Task: estimate the optB88-vdW result for In3 Sc3 Se8 Ti1 [R-3m, #166] (remark: doubtful: it includes the strain energy of another functional's geometry).
Answer: formation energy -1.24 eV/atom

Q: What does r²SCAN+rVV10 give for Ir5 Ta1 [Cmmm, #65] (remark: doubtful: it includes the strain energy of another functional's geometry)?
A: The formation energy is -0.46 eV/atom.

Task: estimate the r²SCAN result for Co1 La1 Ni1 P2 [I-4m2, #119].
Answer: formation energy -1.04 eV/atom

Task: estimate the PBEsol result for Cs2 Cu1 Rb3 Sb2 [R3m, #160].
Answer: formation energy -0.35 eV/atom

Task: estimate the r²SCAN result for Hf6 Nb6 Si3 Sn1 [R-3, #148].
Answer: formation energy -0.31 eV/atom

Task: estimate the BLYP result for C1 Ge1 Ru2 Y1 [Cmcm, #63] (remark: doubtful: it includes the strain energy of another functional's geometry).
Answer: formation energy -0.49 eV/atom

Task: estimate the r²SCAN result for Cd1 Mg1 S2 Se2 Zn2 [Cm, #8] (remark: doubtful: it includes the strain energy of another functional's geometry).
Answer: formation energy -1.01 eV/atom

Task: estimate the optB88-vdW result for Rh5Si3 [Pbam] (remark: doubtful: it includes the strain energy of another functional's geometry).
Answer: formation energy -0.59 eV/atom

Q: What does r²SCAN give for Au1 La5 Sn2 [Pbam, #55]?
A: The formation energy is -0.79 eV/atom.

Q: What does LDA give for Ca2 Se4 Sn1 [Pbam, #55] (remark: doubtful: it includes the strain energy of another functional's geometry)?
A: The formation energy is -1.30 eV/atom.

Q: What does r²SCAN give for In4 La3 Rh1 [Im-3m, #229]?
A: The formation energy is -0.28 eV/atom.

Task: estimate the HSE06 result for Fr1 Na2 S4 Sb1 [I-42m, #121].
Answer: formation energy -0.91 eV/atom

Task: estimate the SOGGA result for Rh3 Ru3 Ta2 [Pm, #6].
Answer: formation energy -0.38 eV/atom

Q: What does LDA give for Nb1 O4 V1 [P2/c, #13] (remark: doubtful: it includes the strain energy of another functional's geometry)?
A: The formation energy is -2.74 eV/atom.

Task: estimate the PBEsol result for W5Mo2C7 [P-6m2].
Answer: formation energy -0.23 eV/atom

Q: What does HSE06 give for Al1 Fe1 Mn1 [I4mm, #107] (remark: doubtful: it includes the strain energy of another functional's geometry)?
A: The formation energy is 0.39 eV/atom.

Q: What does r²SCAN+SOC give for As3 Cd2 K1 Zn2 [R-3m, #166] (remark: doubtful: it includes the strain energy of another functional's geometry)?
A: The formation energy is -0.37 eV/atom.

Q: What does SevenNet-0 (machine-learned potential) give for BaMgY2O5 [Immm]?
A: The formation energy is -3.15 eV/atom.

Task: estimate the r²SCAN result for Nb1 Si1 Ti1 [P-62m, #189].
Answer: formation energy -0.73 eV/atom

Q: What does r²SCAN give for Al1 Au2 Cu2 In3 Te8 [C2, #5]?
A: The formation energy is -0.34 eV/atom.

Q: What does r²SCAN give for TlCrVI6 [P312] (remark: doubtful: it includes the strain energy of another functional's geometry)?
A: The formation energy is -0.87 eV/atom.

Q: What does r²SCAN give for Ba3Pd2Ge4 [C2/m]?
A: The formation energy is -0.73 eV/atom.

Task: estimate the PBEsol result for Bi2TaNbO8 [P2].
Answer: formation energy -2.27 eV/atom

Q: What does PBEsol+D3 give for Cd1 Hg1 Se4 Tl4 [P2/m, #10] (remark: doubtful: it includes the strain energy of another functional's geometry)?
A: The formation energy is -0.23 eV/atom.

Task: estimate the PET-OMat-S (machine-learned potential) result for Br6 Na3 V1 [C2, #5].
Answer: formation energy -1.41 eV/atom

Q: What does MACE-MPA-0 (machine-learned potential) give for Ga1 Se2 Y3 [Immm, #71]?
A: The formation energy is -1.44 eV/atom.

Task: estimate the PET-OMAD-S (machine-learned potential) result for C5 Ta3 Zr2 [R-3m, #166].
Answer: formation energy -0.85 eV/atom

Q: What does HSE06 give for As2 Ba1 Ni1 Zn1 [I-4m2, #119] (remark: doubtful: it includes the strain energy of another functional's geometry)?
A: The formation energy is -0.65 eV/atom.

Task: estimate the vdW-DF2 result for C1 Ge9 [Imm2, #44] (remark: doubtful: it includes the strain energy of another functional's geometry).
Answer: formation energy 0.30 eV/atom

Task: estimate the PBEsol result for As2 Fe1 Zr6 [P-62m, #189].
Answer: formation energy -0.76 eV/atom

Q: What does PET-OMAD-S (machine-learned potential) give for Al2 C1 V3 [P4132, #213]?
A: The formation energy is -0.42 eV/atom.

Task: estimate the MACE-MPA-0+D3(BJ) (machine-learned potential) result for Br4 Cs1 Cu2 Li1 [I222, #23].
Answer: formation energy -1.13 eV/atom